Formula & Space group & Case & Theory & Remark & Result \\
\hline
zinc-blende indium(III) phosphide & F$\bar{4}$3m, #216 & pair made of the P vacancy and interstitial H, charge +1, spin 1/2, about Cs symmetry, nucleus: P with 4 In at 2.54 to 2.56 Å, 2.56 Å from the atom with the most spin, mean of 2 alike & PBEsol on HSE06 geometries & this charge is never the stable one; the isotropic part lacks core polarization; in a test radical the isotropic part was over 25% off the all-electron value & isotropic component of the phosphorus-31 hyperfine tensor 113 MHz; ³¹P anisotropic hyperfine coupling constant b (A∥ = a + 2b) 21.3 MHz \\
short-circuited RuAl(110)/Hf$_{0.5}$Zr$_{0.5}$O$_{2}$(001)/RuAl(110) capacitor with a ferroelectric Pca2_1 film & - & 8 cation planes thick, ordered alloy, CsCl-type RuAl strained to fit the film, abrupt single-domain model, polarization counted from cubic fluorite, with 1/2 O removed and 1/2 N added for each outermost cation at its top interface, polarized away from the top interface & TASK on r2SCAN+rVV10 geometries & not checked against measurements & internal electric field along the film normal (positive along the polarization) 0.1 MV/cm \\
pyridine adsorbed on α-cristobalite SiO2(101) with 4.9 Si-H per nm² & - & coverage 0.61 per nm², intact & rev-vdW-DF2//r2SCAN+rVV10 & not checked against measurements & adsorption energy, defined as E(adsorbate/surface) − E(surface) − E(free adsorbate) -0.31 eV \\
4H-silicon carbide & P6$_{3}$mc, #186 & pair made of antisite Si on the C sublattice and interstitial H, on the hexagonal site of C, net spin 1 μB at charge 0 and 0 μB at charge -1, in a metastable form at charge -1 & DFT (r2SCAN) & one charge is never the lowest (negative U); such values missed their lab check & Franck–Condon energy E$_{FC}$ in final charge state 0, from the ground-state geometry of initial charge state -1 0.75 eV; Huang–Rhys factor on the q = 0 potential energy surface, starting from the q = -1 structure 9.1; ħω_eff, charge state q = 0, along the 0/-1 configuration coordinate 79 meV; Franck–Condon energy E$_{FC}$ in final charge state -1, from the ground-state geometry of initial charge state 0 0.77 eV; Huang–Rhys factor on the q = -1 potential energy surface, starting from the q = 0 structure 9.6; ħω_eff, charge state q = -1, along the 0/-1 configuration coordinate 78 meV \\
gaseous CH2FCH=CH2 & - & name: 3-fluoropropene & binary-encounter-Bethe (BEB) theory on G0W0 levels//ωB97X-D3(BJ) & not checked against measurements & position of the maximum in the electron ionisation cross-section 84 eV \\
antipolar orthorhombic (Pbca) ZrO$_{2}$ doped with 12.5 cat.% Al, charge-compensated by oxygen vacancies on 3.12% of the O sites & - & clamped to the polar phase's (111) plane at 0% biaxial strain, in its own lowest orientation, one quasi-random Zr28Al4O62 cell & DFT (LDA) & not checked against measurements & shortest lattice parameter of the pseudocubic cell 4.961 Å; second-longest pseudocubic lattice parameter 5.016 Å; longest pseudocubic lattice constant 5.135 Å \\
zinc-blende gallium(III) arsenide & - & Au on the Ga site, charge 0, spin 1, about C3v symmetry, nucleus: As with 3 Ga at 2.43 to 2.46 Å and 1 Au at 2.53 Å, 2.53 Å from the atom with the most spin, mean of 3 alike & PBEsol on HSE06 geometries & the ground state is unsure; sensitive to the k-mesh; rough, as it's sensitive to the k-mesh & quadrupole coupling constant e²qQ/h of ⁷⁵As 22.4 MHz \\
the transition state for diffusion of P into the Co/Si-terminated CoSi2(110) surface & - & 1.2 P atoms/nm², between its most stable site on the surface and that up to 2.15 Å deep & rev-vdW-DF2 & the saddle leads to a state with a displaced host atom & h_P above the clean-surface top atomic plane -2.01 Å; closest phosphorus–cobalt contact distance 2.19 Å; closest phosphorus–silicon contact distance 2.32 Å; Bader net atomic charge Q(P) -0.71 e \\
wurtzite gallium(III) nitride & - & interstitial Au, charge +2, spin 1/2, about Cs symmetry, nucleus: Ga with 4 N at 1.90 to 2.01 Å and 1 Ga at 2.73 Å, 5.69 Å from the atom with the most spin & DD-PBE0 on HSE06 geometries & the isotropic part lacks core polarization & isotropic hyperfine parameter a(⁶⁹Ga) -4.63 MHz; dipolar hyperfine coupling T(⁶⁹Ga) (A∥ = A$_{iso}$ + 2T) -0.34 MHz \\
wurtzite AlN & P63mc & O on N's site next to Zn on Al's site, charge +1, spin 1/2, about Cs symmetry, nucleus: N with 3 Al at 1.91 Å and 1 Zn at 2.13 Å, with the most spin & hybrid DFT (HSE06) & - & isotropic hyperfine parameter A$_{iso}$ of ¹⁴N 14.2 MHz; nitrogen-14 anisotropic hyperfine parameter (A∥ − a)/2 25.7 MHz; ¹⁴N NQCC 5.05 MHz; quadrupolar asymmetry parameter η$_{Q}$ 0.02; Voronoi atomic spin population ρ 0.530 electrons; s-projected spin magnetization within the atom's PAW sphere 0.012 electrons \\
HfF4(-111) & - & reaction Hf(OCH3)3* + F* → Hf vacancy + HfF(OCH3)3(g) at a top Hf atom (originally bonded to 6 F), 1.78 nm² cell & r2SCAN+rVV10 & not checked against measurements & ΔE$_{des}$ of the etch product 3.70 eV \\
a bilayer of PtSSe (Se-Pt-S from the bottom) on SnS2 in AbC AbC stacking & - & sites lettered from the bottom, anions in capitals, strained to a common lattice & r2SCAN+rVV10 & not checked against measurements & calculated band-gap energy 0.71 eV \\
monoclinic HfO2 & P21/c & Sr on Hf's site next to Ti on Hf's site, charge -1, spin 1/2, about C1 symmetry, nucleus: Sr with 7 O at 2.27 to 2.55 Å, part of the defect, 4.45 Å from the atom with the most spin & DD-PBE0 on HSE06 geometries & this charge is never the stable one; the isotropic part lacks core polarization & isotropic hyperfine interaction constant A$_{iso}$ for ⁸⁷Sr -8.02 MHz; dipolar hyperfine coupling constant T of ⁸⁷Sr (A∥ = a$_{iso}$ + 2T) -2.16 MHz \\
anatase titania & I4$_{1}$/amd, #141 & pair made of N on the O site and N on the O site, charge +1, spin 1/2, about Cs symmetry, nucleus: O with 3 Ti at 1.84 to 1.95 Å, 2.63 Å from the atom with the most spin & DD-PBE0 on HSE06 geometries & this charge is never the stable one & ¹⁷O Fermi contact term -0.31 MHz; anisotropic ¹⁷O hyperfine coupling constant b (A∥ = a + 2b) -1.34 MHz; eQV_zz/h at the ¹⁷O nucleus -0.96 MHz; Voronoi atomic spin population ρ 0.008 electrons \\
pristine Rh(111) & - & ordered monolayer of the phosphonic acid C6H7O3P (R-PO(OH)2 → RPO3H* + ½ H2, R = phenyl), 3.22 molecules per nm², 1 per cell & BEEF-vdW on rev-vdW-DF2 geometries & not checked against measurements & average reaction energy per adsorbate (uncoated surface and gas as reference, negative = favourable) -1.28 eV; work function of the bare surface 5.37 eV \\
zinc(II) oxide & P6$_{3}$mc, #186 & wurtzite structure, under a constant hydrostatic tension of 2 GPa, in tension along [0001], other stresses relaxed, stress and strain counted from the hydrostatic state & DFT (r2SCAN) & - & lateral strain ε$_{lat}$ parallel to [2$\bar{1}$$\bar{1}$0] at 1% axial extension -0.3 %; lateral strain ε$_{lat}$ parallel to [2$\bar{1}$$\bar{1}$0] at 2.5% axial extension -0.8 %; lateral strain ε$_{lat}$ parallel to [2$\bar{1}$$\bar{1}$0] at 5% axial extension -1.5 %; lateral strain ε$_{lat}$ parallel to [2$\bar{1}$$\bar{1}$0] at 7.5% axial extension -2.2 %; lateral strain ε$_{lat}$ parallel to [2$\bar{1}$$\bar{1}$0] at 10% axial extension -2.7 %; lateral strain ε$_{lat}$ parallel to [2$\bar{1}$$\bar{1}$0] at 12.5% axial extension -3.1 % \\
a-InGaZnO (In:Ga:Zn = 2:3:1) & - & Ga atom (bonded to 5 O; 2.82 Å from the defect) at interstitial H (charge +1; as a hydroxyl; nearest metals Ga at 2.4 Å, Ga at 2.6 Å, In at 2.7 Å, Ga at 2.8 Å and Ga at 3.0 Å) & DFT (r2SCAN) & such values missed their lab check; a learned potential made the glass & ⁷¹Ga C_Q 10.5 MHz; η$_{Q}$ 0.64 \\
amorphous indium-gallium oxide (1:1 In:Ga) & - & In atom (bonded to 5 O; to 6 O without the defect; 2.63 Å from the defect) at an O vacancy (charge 0; the missing O was bonded to 3 In and 1 Ga; nearest metals Ga at 1.6 Å, In at 2.1 Å, In at 2.3 Å, In at 2.6 Å and In at 3.2 Å) & DFT (r2SCAN) & such values missed their lab check, which had only other elements; a learned potential made the glass & ¹¹⁵In quadrupolar coupling constant C_Q 227 MHz; η$_{Q}$ 0.80 \\
a-InGaZnO (In:Ga:Zn = 3:1:2) & - & O atom (neighbours Ga at 1.90 Å (which has 5 O), Zn at 1.99 Å (4 O), Zn at 2.08 Å (5 O), In at 2.48 Å (6 O)), defect-free, quenched sample 5, 1 eV broadening, energy scale calibrated to ZnO's measured peak & r2SCAN with half a core hole & such values missed their lab check; a learned potential made the glass & O K-edge absorption threshold (taken at a cross-section of 0.25 Mb) 532.19 eV; O K-edge XAS centroid (528–548 eV) 538.84 eV; photon energy of the 1st of 2 absorption maxima at the oxygen K edge 534.9 eV; O K-edge XAS peak position (peak 2 of 2) 538.8 eV \\
tungsten carbide & P$\bar{6}$m2, #187 & interstitial S, most stable site, S takes a site of C and pushes that atom out, S next to 6 W and 9 C, host C displaced off the lattice sites, S taken from S2 gas & DFT (r2SCAN) & not checked against measurements & solution energy without ZPE correction 5.35 eV; dissolution energy including zero-point vibrational energy 5.41 eV \\
(0001) surface of β-Si$_{3}$N$_{4}$ bearing 6.0 NH$_{2}$ and 6.0 NH per square nanometer & - & band of the antisymmetric Si-O stretch of O bonded to C and Si (one mode per cell) at the reacting site after the step N-H* + SiPh(OMe)3 → N-SiPh(OMe)2* + MeOH, 1.5 nm² cell & rev-vdW-DF2 & the product may have lower forms & ⟨d⟩ of the stretching bonds 1.663 Å \\
TaN(100) (cubic, clean, distorted) & - & Se atom (in HSe; bonded to H, and to 2 Ta of the surface) of reacted H2Se (split into HSe (on Ta) and H (on N)), coverage 0.65 per nm² & RPBE ΔSCF on r2SCAN+rVV10 geometries & its lab check passed, but had no case like this; the thin slab distorts; the surface is metastable, as it has a lower form; the slab is probably too thin, so it may be 0.4 eV off; its calibration, in a metal, may not carry over; other products may be lower & Se 3d5/2 core-level binding energy relative to E$_{F}$ (calibrated against one experimental peak) 54.67 eV \\
bare Cu(110) & - & surface Cu atom (bonded to 2 H and 7 Cu; 0.2 Å above the adsorbate-free surface's top heavy atom) beside the adsorbed product of the step H2 → H* + H* (H2 dissociates at a bond to H), coverage 0.93 per nm² & r2SCAN+rVV10 & the product may have lower forms & Cu–H bond length 1.64 Å; d$_{min}$(Cu–Cu) 2.48 Å; largest bond length d(Cu–Cu) 2.59 Å \\
polar orthorhombic Hf$_{0.5}$Zr$_{0.5}$O$_{2}$ (Pca2₁) with N on 3.12% of anion sites, charge-compensated by vacancies on 1.56% of O sites & - & (111) film at -2% biaxial strain, one quasi-random Hf16Zr16O61N2 cell, uniform polarization reversal with oxygen crossing the cation planes, through Pbcm & DFT (r2SCAN) & not checked against measurements & polarisation switching barrier 165.2 meV per formula unit; energy difference between the reversed and initial states at fixed dopant positions 22.0 meV per formula unit; P$_{sp}$ (half the switching charge along c) 67.2 μC cm⁻² \\